Calculated properties

[DFT (r2SCAN)] TaN/a-HfO2/TaN metal–insulator–metal (MIM) stack with (001) electrode faces, at interface 1 (remark: one small model of the interface; the same calculation in HSE06 failed its lab check): metal/oxide electron barrier height = 0.92 eV
[hybrid DFT (HSE06)] amorphous SiO2 layer between Pt(111) electrodes, at interface 1 (remark: one small model of the interface; run without spin; this method failed its lab check): metal/oxide electron barrier height = 3.89 eV